- Cmcm InPO4(010) on I4/mmm Sr4P2O(110), fit 2: r2SCAN+rVV10 with HSE06 band edges valence band offset (film relative to the substrate) -3.10 eV, conduction band offset (film relative to the substrate) -0.481 eV
- SrTa2O6(100) (Pnma)/SrTiO3(110) (Pm-3m) junction: r2SCAN+rVV10 with HSE06 band edges valence band offset (film relative to the substrate) -0.649 eV, conduction band offset (film relative to the substrate) 0.819 eV
- La2Si2O7(011) (P21/c)/LaAlO3(10-14) (R-3c) junction: r2SCAN+rVV10 with HSE06 band edges valence band offset (film relative to the substrate) 0.496 eV, conduction band offset (film relative to the substrate) 2.20 eV
- BaO(100) (Fm-3m)/AlInN2(010) (Pmc21) [wurtzite (10-10)] junction, coincidence cell 2: r2SCAN+rVV10 with HSE06 band edges valence band offset (film relative to the substrate) -0.371 eV, conduction band offset (film relative to the substrate) 0.341 eV
- Fm-3m PbS(100) on I-42d ZnSnAs2(100): r2SCAN+rVV10 with HSE06 band edges valence band offset (film relative to the substrate) -0.302 eV, conduction band offset (film relative to the substrate) -0.502 eV
- AgAlO2(11-20) (P63/mmc)/Nb2O5(001) (C2/c) junction: r2SCAN+rVV10 with HSE06 band edges valence band offset (film relative to the substrate) 1.37 eV, conduction band offset (film relative to the substrate) 0.145 eV
- MgSe2(110) (Pa-3)/MoTe2(0001) (P63/mmc) junction, coincidence cell 2: r2SCAN+rVV10 with HSE06 band edges valence band offset (film relative to the substrate) -0.642 eV, conduction band offset (film relative to the substrate) 0.815 eV
- R-3m Ba2NF(10-14) on Pm-3m BaSnO3(110), fit 2: r2SCAN+rVV10 with HSE06 band edges valence band offset (film relative to the substrate) 2.33 eV, conduction band offset (film relative to the substrate) 1.58 eV